Simulation summary

Nb3S4 (P-3m1), Nb-site Zr (ZrNb) (site 1 of 2), 1 in every 12 substituted
functional: PET-OMat-S (machine-learned potential)
remark: doubtful: it includes the strain energy of another functional's geometry
substitution energy E_sub: -1.38 eV